compound & system & method & remark & E$_{th}$ (thermochemical, 0 K) [eV] \\
\hline
gas-phase electron-impact dissociative ionization e + C$_{2}$F$_{3}$Cl → CF$_{2}$CCl⁺ + F + 2e & parent molecule: chlorotrifluoroethylene & CCSD(T)//ωB97X-D3(BJ) & a ground state's spin is unsure & 14.50 \\
the gas-phase dissociative ionization e⁻ + C6F14 → n-C3F7⁺ + n-C3F7 + 2 e⁻ & parent molecule: perfluorohexane & r2SCAN-D4//ωB97X-D3(BJ) & - & 12.44 \\
Mo(CO)5⁻ formation through loss of neutral N2 in DEA to gaseous Mo(CO)5(N2) & - & ωB97M-V//ωB97X-D3(BJ) & not checked against measurements & -1.00 \\
dissociative electron attachment to gas-phase WO$_{2}$H yielding WO$_{2}$⁻ + H & - & ωB97M-V//ωB97X-D3(BJ) & not checked against measurements & 1.14 \\
the gas-phase ion-pair formation e⁻ + GaF(NH2) → GaF⁺ + NH2⁻ + e⁻ & - & r2SCAN-D4//ωB97X-D3(BJ) & not checked against measurements & 11.21 \\
gas-phase dissociative electron attachment e⁻ + SiMe(NC4H8) → Si(NC4H8) + CH3⁻ & ligand: pyrrolidino & ωB97M-V//ωB97X-D3(BJ) & not checked against measurements & 3.12 \\
gas-phase dissociative ionization e⁻ + Rh(Me-amd)(C2H4) → Rh(Me-amd)⁺ + C2H4 + 2 e⁻ & Me-amd: N,N'-dimethylacetamidinato & r2SCAN-D4//ωB97X-D3(BJ) & not checked against measurements & 8.31 \\
gas-phase dissociative ionization e⁻ + AlHMeCl → AlMeCl + H⁺ + 2 e⁻ & - & CCSD(T)//ωB97X-D3(BJ) & not checked against measurements & 17.19 \\
dissociative (e,2e) reaction of gas-phase CFClBr leading to neutral CClBr and the F⁺ ion & - & r2SCAN-D4//ωB97X-D3(BJ) & not checked against measurements & 21.93 \\
the gas-phase dissociative electron attachment e⁻ + BCl2(dmae) → BCl2 + dmae⁻ & dmae: 2-dimethylaminoethoxo & ωB97M-V//ωB97X-D3(BJ) & not checked against measurements & 4.71 \\
gas-phase dissociative ionization e⁻ + HfCp2(NH2)2 → HfCp(NH2)2⁺ + Cp + 2 e⁻ & - & ωB97M-V//ωB97X-D3(BJ) & not checked against measurements & 9.51 \\
gas-phase dissociative ionization e⁻ + AlH3(NHMe2) → AlH2(NHMe2)⁺ + H + 2 e⁻ & - & ωB97M-V//ωB97X-D3(BJ) & not checked against measurements & 9.00 \\